Calculated properties

r²SCAN run on LaRuFeSi2 in I-4m2, no. 119 finished: lattice parameter along the a axis = 4.138 angstrom, c lattice constant = 9.994 angstrom, density ρ = 6.830 g/cm3, mean nearest-neighbor separation = 2.509 angstrom
EV93 run on PtZr2S3Se3 in R3, no. 146 (remark: doubtful) finished: electron effective mass = 1.24 m_e